First-principles data

According to r²SCAN, MnSc2ZrS6 (R3) has an EFG V<sub>zz</sub> (Mn) of 0.53 ×10²¹ V/m², a (V<sub>xx</sub> − V<sub>yy</sub>)/V<sub>zz</sub> at the Mn site of 0.01, a Mn quadrupolar coupling constant C<sub>Q</sub> (absolute value) of 4.22 MHz, a max. NQR freq. (Mn) of 1.27 MHz, an EFG V<sub>zz</sub> (Zr) of -0.42 ×10²¹ V/m² and a (V<sub>xx</sub> − V<sub>yy</sub>)/V<sub>zz</sub> at the Zr site of 0.02. According to r²SCAN, tetragonal AgGe<sub>2</sub>Y (#123) has a real dielectric function ε<sub>1</sub>(633 nm) of -13 and an absorptive part ε<sub>2</sub> of the complex permittivity for 633 nm light of 17. According to r²SCAN, orthorhombic Ag<sub>2</sub>Ga<sub>8</sub>Zn<sub>3</sub> (#65) has a reflectance (λ = 450 nm) of 79 %, a reflectance (λ = 550 nm) of 80 %, a reflectance (λ = 633 nm) of 82 % and a reflectance (λ = 650 nm) of 82 %. At the r2SCAN+U+rVV10 level, trigonal CrF<sub>6</sub>InSn (#156) shows a Pugh's ratio B/G of 1.83, a compressional wave velocity of 3.00 km s⁻¹, a transverse acoustic velocity of 1.69 km s⁻¹, a v<sub>m</sub> of 1.87 km s⁻¹, a Debye temp. of 224 K and a minimum lattice thermal conductivity κ<sub>min</sub> of 0.57 W/m·K.